{"formula": "Hf2SiGeO8", "sg": "C222", "xc": "r2SCAN+D3(BJ)", "average electronic part of the relative permittivity": 3.781, "orientationally averaged refractive index in the long-wavelength limit": 1.944}
{"formula": "LuYO3", "sg": "P2/m", "xc": "GAM", "average electronic part of the relative permittivity": 4.240, "orientationally averaged refractive index in the long-wavelength limit": 2.059}
{"formula": "Rb2ScInI2Br4", "sg": "P-1", "xc": "DFT (PBEsol)", "average electronic part of the relative permittivity": 4.256, "orientationally averaged refractive index in the long-wavelength limit": 2.063}
{"formula": "Li4PbSb2", "sg": "R-3m", "xc": "DFT (PBEsol)", "remark": "doubtful", "average electronic part of the relative permittivity": 19.15, "orientationally averaged refractive index in the long-wavelength limit": 4.376}
{"formula": "AuAl3As2Se2", "sg": "P-4m2", "xc": "r2SCAN meta-GGA", "remark": "doubtful", "average electronic part of the relative permittivity": 8.227, "orientationally averaged refractive index in the long-wavelength limit": 2.868}
{"formula": "LiIBr2", "sg": "P63/mmc", "xc": "DFT (PBEsol)", "remark": "doubtful", "average electronic part of the relative permittivity": 5.120, "orientationally averaged refractive index in the long-wavelength limit": 2.263}
{"formula": "magnesium metagermanate (MgGeO3)", "sg": "P21/m", "experiment": "MgGeO3 (phase not stated): refractive index = 1.759 (at 589 nm, greatest principal value)", "xc": "HLE16", "average electronic part of the relative permittivity": 2.642, "orientationally averaged refractive index in the long-wavelength limit": 1.625}
{"formula": "Sr2PbGeO4", "sg": "Pmm2", "xc": "DFT (PBEsol)", "remark": "doubtful", "average electronic part of the relative permittivity": 4.712, "orientationally averaged refractive index in the long-wavelength limit": 2.171}
{"formula": "NaScBi2O6", "sg": "R3", "case": "+3% biaxial strain in the (0001) plane", "xc": "r2SCAN meta-GGA", "remark": "doubtful", "average electronic part of the relative permittivity": 6.296, "orientationally averaged refractive index in the long-wavelength limit": 2.509}
{"formula": "KNaZn2P2", "sg": "P4mm", "xc": "DFT (PBEsol)", "remark": "doubtful", "average electronic part of the relative permittivity": 8.922, "orientationally averaged refractive index in the long-wavelength limit": 2.987}
{"formula": "Ca2BrF3", "sg": "Pn-3m", "xc": "r2SCAN meta-GGA", "average electronic part of the relative permittivity": 2.519, "orientationally averaged refractive index in the long-wavelength limit": 1.587, "optical birefringence (extraordinary minus ordinary)": 0.000}
{"formula": "Mg2GeSiP4", "sg": "I-4", "xc": "r2SCAN+D3(BJ)-ATM", "average electronic part of the relative permittivity": 8.056, "orientationally averaged refractive index in the long-wavelength limit": 2.838}
{"formula": "CaAl2Te4", "sg": "P4/nbm", "case": "+1% biaxial strain in the (001) plane", "xc": "DFT (PBEsol)", "remark": "doubtful", "average electronic part of the relative permittivity": 8.615, "orientationally averaged refractive index in the long-wavelength limit": 2.935}
{"formula": "calcium metavanadate (CaV2O6)", "sg": "C2/m", "xc": "r2SCAN+D3(BJ)-ATM", "average electronic part of the relative permittivity": 3.735, "orientationally averaged refractive index in the long-wavelength limit": 1.933}
{"formula": "K2AgSbO4", "sg": "I-4", "xc": "r2SCAN+D3(BJ)", "remark": "doubtful", "average electronic part of the relative permittivity": 3.351, "orientationally averaged refractive index in the long-wavelength limit": 1.831}
{"formula": "MgCdSeTe", "sg": "I212121", "xc": "DFT (PBEsol)", "remark": "doubtful", "average electronic part of the relative permittivity": 6.516, "orientationally averaged refractive index in the long-wavelength limit": 2.553}